## Ra2SrWO6 (space group C2/m)
PET-MAD-S 1.6 (machine-learned potential) results
lowest optical phonon frequency at Γ (imaginary shown as negative): -31.83 cm⁻¹

## CdZrGeO5 (space group C2/c)
MACE-MPA-0 (machine-learned potential) results
lowest optical phonon frequency at Γ (imaginary shown as negative): -41.19 cm⁻¹

## CaLaCu (space group Cmcm), on the lattice of CaLaNi
SevenNet-l3i5 (machine-learned potential) results
lowest optical phonon frequency at Γ (imaginary shown as negative): 37.47 cm⁻¹

## STO (space group R3c)
DFT (PBEsol) results
lowest optical phonon frequency at Γ (imaginary shown as negative): 24.10 cm⁻¹
direction-averaged optical dielectric constant: 6.149
mean long-wavelength refractive index: 2.480
signed birefringence (nε − nω): -0.031
lab value: SrTiO3 (Pm-3m): electronic permittivity 6.1 (refractive index squared); SrTiO3 (cubic, Pm-3m): refractive index 2.41 (298 K); SrTiO3 (phase not stated): size of the birefringence 0.001 (single crystal, 99% 18O-substituted, ferroelectric, approximate low-temperature maximum, zero field, rotating analyzer)

## MgLaAlPb2 (space group P3m1)
PET-OMat-S (machine-learned potential) results
lowest optical phonon frequency at Γ (imaginary shown as negative): 49.94 cm⁻¹

## La3Au3SbP2H3 (space group R3)
vdW-DF2 results
lowest optical phonon frequency at Γ (imaginary shown as negative): 34.90 cm⁻¹

## VNbMo4 (space group P-3m1)
PET-OMat-S (machine-learned potential) results
lowest optical phonon frequency at Γ (imaginary shown as negative): 180.4 cm⁻¹

## InAl5AsSb5 (space group P3m1)
PET-MAD-S 1.6 (machine-learned potential) results
lowest optical phonon frequency at Γ (imaginary shown as negative): 29.57 cm⁻¹

## In2GaAl2Sb5 (space group R3m), at p = 2 GPa
DFT (PBEsol) results
lowest optical phonon frequency at Γ (imaginary shown as negative): 25.00 cm⁻¹

## KAgC2 (space group P4/mmm)
DFT (PBEsol) results
lowest optical phonon frequency at Γ (imaginary shown as negative): 61.38 cm⁻¹
direction-averaged optical dielectric constant: 3.519
mean long-wavelength refractive index: 1.876
signed birefringence (nε − nω): 0.527

## Mg2HgZnS4 (space group P3m1)
DFT (PBEsol) results
lowest optical phonon frequency at Γ (imaginary shown as negative): 29.16 cm⁻¹

## MgZn2S3 (space group P3m1)
DFT (PBEsol) results
lowest optical phonon frequency at Γ (imaginary shown as negative): 37.90 cm⁻¹

## Hf2ZrSnSe8 (space group P3m1)
rVV10 results
lowest optical phonon frequency at Γ (imaginary shown as negative): 15.15 cm⁻¹

## 1T-tantalum diselenide
rev-vdW-DF2 results
lowest optical phonon frequency at Γ (imaginary shown as negative): 150.2 cm⁻¹

## Ta5Pd2 (space group I4/mmm), +2.4% biaxial strain in the (001) plane
EAM (force field) results
lowest optical phonon frequency at Γ (imaginary shown as negative): 59.64 cm⁻¹

## Cr3Si (space group Pm-3n)
PET-OMAD-S (machine-learned potential) results
lowest optical phonon frequency at Γ (imaginary shown as negative): 217.4 cm⁻¹